1. MoxW1−xS2 (x = 0.5)/MoSSe bilayer: HSE06 with r2SCAN's spin-orbit shift calculated energy gap of MoSSe 1.94 eV, calculated energy gap of Mo0.5W0.5S2 2.05 eV
2. SnSb2Te4/GeS bilayer: HSE06 with r2SCAN's spin-orbit shift calculated energy gap of GeS 2.38 eV, calculated energy gap of SnSb2Te4 0.585 eV
3. Mg(OH)2/SnSe bilayer: HSE06 with r2SCAN's spin-orbit shift calculated energy gap of SnSe 1.51 eV, calculated energy gap of Mg(OH)2 4.69 eV
4. BiOCl/GaGeTe bilayer: HSE06 with r2SCAN's spin-orbit shift calculated energy gap of GaGeTe 1.58 eV, calculated energy gap of BiOCl 3.51 eV